Computed values

DFT (LDA) run on hexagonal CCo₂Sc (space group P6₂22, No. 180), under 5 GPa pressure finished: density of states within about 0.4 eV of the Fermi energy = 0.867 states/eV per atom
MACE-MPA-0 (machine-learned potential) run on tetragonal LiO₄ScZn₂ (space group I4̄2m, No. 121) finished: isotropic shear modulus μ (Hill approximation) = 38.98 GPa, Young's modulus (Voigt–Reuss–Hill average) = 103.6 GPa, C11 = 126.8 GPa, C12 = 85.74 GPa, C13 = 86.20 GPa, C33 = 136.2 GPa
HSE06+BSE run on trigonal I₂SeSr₂ (space group P3̄m1, No. 164) finished: optical transition energy (median) = 6.018 eV
DFT (r2SCAN) run on tetragonal Ag₂BaF₂PbTe₂ (space group P4mm, No. 99) (remark: doubtful) finished: hole effective mass (harmonic mean over directions) = 1.741 m₀